Simulation summary

α-MoO3 (Pnma) / r2SCAN+D4 / shear modulus G 45 GPa / E-modulus 106 GPa
hexagonal NbB2 / r²SCAN / shear modulus G 210 GPa / E-modulus 510 GPa [measured: Young's modulus = 630 GPa]
Y4Pt3 (I-43d) / r²SCAN / shear modulus G 13 GPa / E-modulus 38 GPa
Nb5GaSb2 (I4/mcm) / r²SCAN / shear modulus G 94 GPa / E-modulus 239 GPa
Ba3Sc4O9 (R-3) / r²SCAN / shear modulus G 67 GPa / E-modulus 172 GPa
Sr2CoN2 (I4/mmm) / r²SCAN / shear modulus G 42 GPa / E-modulus 106 GPa
SrCa3O4 (C2/m) / r²SCAN / shear modulus G 74 GPa / E-modulus 180 GPa
Ca4IrO6 (R-3c) / r²SCAN / shear modulus G 47 GPa / E-modulus 125 GPa